Computed values

sample 3 of the contact of amorphous Ti₀.₅₀Si₀.₅₀ on silicon with Si replaced by In at plane 3, site 4 (4 Si neighbours) was studied in a tunnelling model on r2SCAN (VASP, relaxed, spin orbit: False), where its log₁₀ of contact resistivity ρc in Ω-cm² equals -9.02.